Calculated properties

At the r2SCAN+rVV10 level, the reaction O-AlMe2* + MeNH2 → O-AlMe(NHMe)* + CH4 (co-reactant's ligand exchange; following O-H* + AlMe3 → O-AlMe2* + CH4; the grafted Al is bonded to one O and one OH of the surface) on α-cristobalite SiO2(101) with 4.9 single silanols per nm² (1.63 nm² cell) (remark: includes a rearrangement of the surface) shows a zero-point correction to the adsorption energy before reaction of 0.04 eV.